Simulation summary

SrB2O4 (Pbcn) by G0W0 from r2SCAN -> minimum direct G0W0 band gap (r2SCAN starting point) 8.32 eV, lowest direct bandgap relative to the fundamental bandgap (one-shot GW from r2SCAN) 0.08 eV
Na$_4$ZnO$_3$ (P-1), start: r²SCAN by G0W0 from r2SCAN -> minimum direct G0W0 band gap (r2SCAN starting point) 3.82 eV, lowest direct bandgap relative to the fundamental bandgap (one-shot GW from r2SCAN) 0.00 eV
Ba$_3$P$_{14}$ (P-1), start: r²SCAN by G0W0 from r2SCAN -> minimum direct G0W0 band gap (r2SCAN starting point) 3.04 eV, lowest direct bandgap relative to the fundamental bandgap (one-shot GW from r2SCAN) 0.11 eV
fergusonite LuNbO$_4$ by G0W0 from r2SCAN -> minimum direct G0W0 band gap (r2SCAN starting point) 5.81 eV, lowest direct bandgap relative to the fundamental bandgap (one-shot GW from r2SCAN) 0.09 eV
AgSrO$_2$ (C2/m) by G0W0 from r2SCAN -> minimum direct G0W0 band gap (r2SCAN starting point) 1.82 eV, lowest direct bandgap relative to the fundamental bandgap (one-shot GW from r2SCAN) 0.16 eV
Ruddlesden-Popper Sr2ZrO4 (I4/mmm) by G0W0 from r2SCAN -> minimum direct G0W0 band gap (r2SCAN starting point) 5.68 eV, lowest direct bandgap relative to the fundamental bandgap (one-shot GW from r2SCAN) 0.28 eV
PbSb2O6-type SrSb$_2$O$_6$ (P-31m), start: r²SCAN by G0W0 from r2SCAN -> minimum direct G0W0 band gap (r2SCAN starting point) 5.95 eV, lowest direct bandgap relative to the fundamental bandgap (one-shot GW from r2SCAN) 0.25 eV
ordered Cs$_{0.5}$Li$_{0.5}$Si (Fd-3m), start: r²SCAN by G0W0 from r2SCAN -> minimum direct G0W0 band gap (r2SCAN starting point) 1.59 eV, lowest direct bandgap relative to the fundamental bandgap (one-shot GW from r2SCAN) 0.00 eV
HgSc2S4 (Fd-3m) by G0W0 from r2SCAN -> minimum direct G0W0 band gap (r2SCAN starting point) 1.49 eV, lowest direct bandgap relative to the fundamental bandgap (one-shot GW from r2SCAN) 0.00 eV
NaInS$_2$ (P2), start: r²SCAN by G0W0 from r2SCAN -> minimum direct G0W0 band gap (r2SCAN starting point) 1.81 eV, lowest direct bandgap relative to the fundamental bandgap (one-shot GW from r2SCAN) 0.60 eV
Ba$_2$SiO$_3$(CO$_3$) (P2$_1$), start: r²SCAN by G0W0 from r2SCAN -> minimum direct G0W0 band gap (r2SCAN starting point) 7.91 eV, lowest direct bandgap relative to the fundamental bandgap (one-shot GW from r2SCAN) 0.07 eV
K$_2$PdAs$_2$ (Cmcm), start: r²SCAN by G0W0 from r2SCAN -> minimum direct G0W0 band gap (r2SCAN starting point) 1.29 eV, lowest direct bandgap relative to the fundamental bandgap (one-shot GW from r2SCAN) 0.02 eV
Cs2KLaP2 (Ibam), start: r²SCAN by G0W0 from r2SCAN -> minimum direct G0W0 band gap (r2SCAN starting point) 2.39 eV, lowest direct bandgap relative to the fundamental bandgap (one-shot GW from r2SCAN) 0.02 eV
Ag$_3$AsSe$_3$ (R3c), start: r²SCAN by G0W0 from r2SCAN -> minimum direct G0W0 band gap (r2SCAN starting point) 2.04 eV, lowest direct bandgap relative to the fundamental bandgap (one-shot GW from r2SCAN) 0.40 eV
NaNbCl$_6$ (R3), start: r²SCAN by G0W0 from r2SCAN -> minimum direct G0W0 band gap (r2SCAN starting point) 4.50 eV, lowest direct bandgap relative to the fundamental bandgap (one-shot GW from r2SCAN) 0.00 eV
LiClO4·H2O (P1) by G0W0 from r2SCAN -> minimum direct G0W0 band gap (r2SCAN starting point) 10.25 eV, lowest direct bandgap relative to the fundamental bandgap (one-shot GW from r2SCAN) 0.05 eV